At the r²SCAN level, the (11-22) facet of Mn3Fe2Ge3 (space group #193) shows a WF of 4.34 eV. At the rev-vdW-DF2 level, magnesium hexafluorostannate (space group #148) shows a ΔE_f of -3.00 eV per atom. According to r²SCAN, the (0001) facet of Zr5Cd4SnB8 (space group #156) has a surface energy per unit area of 0.31 J/m^2. According to r²SCAN, the (112) surface of HfTi4N5 (space group I4/mmm) has a surface energy per unit area of 1.72 J/m^2. According to r²SCAN+rVV10, the (102) facet of Cd6SnSe4S4 (space group #111) (remark: may be polar) has a surface energy per unit area of 0.65 J/m^2. According to r²SCAN, the (102) surface of Co2BeZn (space group P4/mmm) (slab: large) has a meta-GGA (r2SCAN) adsorption energy for *H of -0.78 eV. According to HSE, Si41C39 (space group #81) has a computed E_g of 1.90 eV. According to a learned potential, on a structure that the potential relaxed and DFT didn't, Cu5In7 (space group P4/mbm) has a volume after relaxation with a machine-learning interatomic potential instead of DFT of 19.67 Å³/atom, a ΔE_f with both energy and relaxation from an ML potential instead of DFT of 0.161 eV per atom and a ML-potential decomposition energy (negative if stable, structure relaxed by the potential and not by DFT) of 215 meV per atom. At the G₀W₀@HSE06 (with r²SCAN's spin-orbit coupling added) level, MgSc2HfTe6 (space group P-31m) (start: HSE06) shows a minimum direct G0W0 band gap with spin-orbit coupling (HSE06 starting point) of 1.93 eV and a smallest vertical gap relative to the band gap E_g, both from HSE06-based G₀W₀ with spin-orbit effects included of 0.76 eV. According to r²SCAN+rVV10, the (010) surface of KC4 (space group Pmma) has a WF of 2.73 eV. According to r²SCAN, the (011) facet of Zr3As (space group #63) has a WF of 3.99 eV. According to r²SCAN, Cu2ZnGeSe2S2 (space group Pmn21) has a ΔE_f of -0.50 eV per atom.